diamond cubic Si (#227), Ge_Si-Ni_i pair
functional: HSE06
remark: Ge_Si–Ni_i(+1) is lower with its parts further apart
binding energy (positive if they attract) (Ge_Si(0) + Ni_i(0) + h⁺ → Ge_Si–Ni_i(+1)): -0.07 eV

tetragonal LaIrAs(101) (#109), top layer La, then Ir
functional: r²SCAN
work function: 2.61 eV

hexagonal ScAlCO (#186), V_Sc
functional: r²SCAN with HSE06 band edges
remark: further charges may be stable
unpaired electrons (charge +3): 0.00
unpaired electrons (charge -2): 1
unpaired electrons (charge -3): 0.00

tetragonal Tb5Tl3(110) (#140), top layer a half layer of Tb, then Tl and, on the other side, top layer a half layer of Tb, then Tb2Tl2
functional: r²SCAN
mean surface energy: 1.25 J/m²
mean tensile surface stress averaged over directions: 0.7 N/m